| crystal | symmetry | case | method | remark | result |
|---|---|---|---|---|---|
| monoclinic ordered WSe<sub>1.75</sub>Te<sub>0.25</sub> | Cm, monoclinic | ε_[010] = +0.8%, uniaxial | PBE+D3(BJ) | - | harmonic average of the effective mass of holes over crystal directions 0.885 m_0; E(ε) − E(0) 0.705 meV atom⁻¹; uniaxial tensile stress (negative in compression) 1.424 GPa |
| trigonal Zn<sub>2</sub>PI | P3m1, trigonal | - | PBE+D3(BJ) | - | harmonic average of the effective mass of holes over crystal directions 0.247 m_0 |
| orthorhombic Ta<sub>3</sub>SbO<sub>10</sub> | Pmm2, orthorhombic | - | GGA-PBE | - | harmonic average of the effective mass of holes over crystal directions 1.842 m_0 |
| Cd3ZnF8 | Cmmm | - | GGA-PBEsol | doubtful | harmonic average of the effective mass of holes over crystal directions 2.391 m_0 |
| trigonal Mg3SSeTe | P3m1 | uniaxial strain ∥ [11-20]: -0.5% | r2SCAN+rVV10 | - | harmonic average of the effective mass of holes over crystal directions 0.512 m_0 |
| rhombohedral CuCNO | R3m, rhombohedral | - | r²SCAN | doubtful | harmonic average of the effective mass of holes over crystal directions 1.799 m_0 |
| BaCa2Sb2 | P-3m1 | - | RPBE | - | harmonic average of the effective mass of holes over crystal directions 0.548 m_0 |
| Si3CO8 | C2 | - | PBE+D3 | - | harmonic average of the effective mass of holes over crystal directions 2.170 m_0 |
| Ge3Br2I4 | P-3m1 | - | DFT-LDA | - | harmonic average of the effective mass of holes over crystal directions 1.173 m_0; G<sub>Hill</sub> 10.36 GPa; Young's modulus E in the Hill approximation 26.62 GPa; elastic tensor component C<sub>11</sub> 46.44 GPa; elastic tensor component C<sub>12</sub> 14.74 GPa |
| tetragonal Y<sub>2</sub>Zr<sub>2</sub>O<sub>5</sub>Se<sub>2</sub> | I4/mmm, tetragonal | 4 GPa | GGA-PBEsol | - | harmonic average of the effective mass of holes over crystal directions 0.471 m_0 |
| tetragonal PbSi<sub>2</sub>N<sub>4</sub> | I-42d, tetragonal | - | GGA-PBE | doubtful | harmonic average of the effective mass of holes over crystal directions 2.304 m_0 |
| monoclinic ordered In<sub>0.5</sub>Al<sub>1.5</sub>S<sub>3</sub> | Cm, monoclinic | - | r²SCAN | doubtful | harmonic average of the effective mass of holes over crystal directions 1.033 m_0 |
| monoclinic ordered W<sub>0.5</sub>Mo<sub>0.5</sub>SSe | Pm, monoclinic | -4.5% biaxial strain parallel to (001) | GFN1-xTB (tight binding) | doubtful: it relaxed to a cell whose proportions differ from the given one's by over 8% | harmonic average of the effective mass of holes over crystal directions 1.353 m_0; E(ε) − E(0) 48.24 meV atom⁻¹; mean biaxial stress (tension positive) -10.45 GPa |
| orthorhombic Cs<sub>2</sub>CdSnBr<sub>5</sub>Cl | Amm2, orthorhombic | - | PBE+D3 | - | harmonic average of the effective mass of holes over crystal directions 0.236 m_0 |
| Na2Ba6BiAsO12 | R-3 | - | DFT-LDA | doubtful | harmonic average of the effective mass of holes over crystal directions 3.037 m_0 |
| Ga2SeS | P63mc | +1% uniaxial strain along [1-100] | PBE+D3 | - | harmonic average of the effective mass of holes over crystal directions 0.302 m_0; E(ε) − E(0) 0.713 meV atom⁻¹; uniaxial tensile stress (negative in compression) 0.935 GPa |
| monoclinic ordered Zr<sub>0.5</sub>Ti<sub>0.5</sub>O<sub>2</sub> | Cm, monoclinic | - | DFT-LDA | doubtful | harmonic average of the effective mass of holes over crystal directions 4.767 m_0 |
| rhombohedral ZnGeTi<sub>2</sub>O<sub>6</sub> | R3, rhombohedral | -3% (0001) biaxial strain, out-of-plane dimension fixed | GGA-PBE | - | harmonic average of the effective mass of holes over crystal directions 4.077 m_0; E(ε) − E(0) 25.83 meV atom⁻¹; mean biaxial stress (tension positive) -12.85 GPa |
| monoclinic Zn<sub>4</sub>HfSnO<sub>8</sub> | P2/m, monoclinic | at the lattice parameters of Cd<sub>4</sub>HfSnO<sub>8</sub> | GGA-PBEsol | doubtful | harmonic average of the effective mass of holes over crystal directions 2.937 m_0 |
| rhombohedral YInN<sub>2</sub> | R-3m, rhombohedral | - | GGA-PBE | - | harmonic average of the effective mass of holes over crystal directions 0.441 m_0; G<sub>Hill</sub> 89.95 GPa; Young's modulus E in the Hill approximation 226.3 GPa; elastic tensor component C<sub>11</sub> 299.7 GPa; elastic tensor component C<sub>12</sub> 94.40 GPa |
| Li2PbTa2O7 | I4/mmm | - | GGA-PBE | - | harmonic average of the effective mass of holes over crystal directions 1.116 m_0 |
| tetragonal LaYAl<sub>2</sub>O<sub>6</sub> | I-42m, tetragonal | - | GGA-PBEsol | - | harmonic average of the effective mass of holes over crystal directions 1.072 m_0 |
| trigonal YScGaN<sub>3</sub> | P3m1, trigonal | ε_[11-20] = +1%, uniaxial | GGA-PBEsol | - | harmonic average of the effective mass of holes over crystal directions 0.631 m_0; E(ε) − E(0) 0.609 meV atom⁻¹; uniaxial tensile stress (negative in compression) 1.718 GPa |
| monoclinic LiCO<sub>2</sub> | P2<sub>1</sub>/c, monoclinic | - | DFT-LDA | doubtful | harmonic average of the effective mass of holes over crystal directions 1.742 m_0 |
| tetragonal K<sub>4</sub>HF<sub>3</sub> | P4/mmm, tetragonal | - | r²SCAN | - | harmonic average of the effective mass of holes over crystal directions 1.625 m_0 |
| monoclinic LaSb<sub>3</sub>O<sub>8</sub> | Cm, monoclinic | - | DFT-LDA | - | harmonic average of the effective mass of holes over crystal directions 2.154 m_0 |
| tetragonal ordered In<sub>0.2</sub>Ga<sub>0.4</sub>Al<sub>0.4</sub>As | I-4m2, tetragonal | - | revPBE | - | harmonic average of the effective mass of holes over crystal directions 0.076 m_0 |
| monoclinic Ba<sub>2</sub>SrTi<sub>3</sub>O<sub>9</sub> | Pm, monoclinic | -1.2% biaxial strain parallel to (001) | r2SCAN+rVV10 | - | harmonic average of the effective mass of holes over crystal directions 1.235 m_0 |
| ScAlO<sub>3</sub> | - | sheet | LAK | doubtful | harmonic average of the effective mass of holes over crystal directions 7.733 m_0 |
| orthorhombic ordered MoS<sub>0.5</sub>Te<sub>1.5</sub> | Imm2, orthorhombic | +1% (010) biaxial strain, out-of-plane dimension fixed | rev-vdW-DF2 | - | harmonic average of the effective mass of holes over crystal directions 1.467 m_0; E(ε) − E(0) 2.365 meV atom⁻¹; mean biaxial stress (tension positive) 1.700 GPa |
| rhombohedral Cs<sub>2</sub>CdSe<sub>2</sub>O<sub>6</sub> | R-3m, rhombohedral | +1.5% biaxial strain parallel to (10-10) | DFT-LDA | doubtful | harmonic average of the effective mass of holes over crystal directions 1.972 m_0 |
| monoclinic ordered Mg<sub>0.25</sub>Cd<sub>0.25</sub>Zn<sub>0.5</sub>S | Pm, monoclinic | - | GLLB-SC | - | harmonic average of the effective mass of holes over crystal directions 0.565 m_0 |